MgY2F8 [C2/m, no. 12] by HSE06 => calculated min. direct gap 9.591 eV
BaCaBiBr [R-3m], (10-11) surface, 13.5 Å film by HSE06 => calculated min. direct gap 2.171 eV
KNa2P [Pmmn, no. 59], (010)-oriented surface, 12.8 Å film by r2SCAN+D3(BJ) => calculated min. direct gap 0.781 eV
In6TeS3Se2 [Cm, no. 8], 2D form, 1 layer by PBE0@PBE => calculated min. direct gap 2.846 eV
FrLi2As, thin (010)-oriented layer, about 14 Å thick (on the ordered crystal's own axes), with Na for the outermost Li by HSEsol => calculated min. direct gap 0.590 eV
KCl2 [C2/m, no. 12] by LDA => calculated min. direct gap 2.923 eV
K2PtH4 [P4_2/mnm, no. 136], (100)-oriented surface, 8.3 Å film by HISS => calculated min. direct gap 4.445 eV
RbK2Cl3 [Immm], (010) surface, 12.7 Å film by PBEsol => calculated min. direct gap 4.942 eV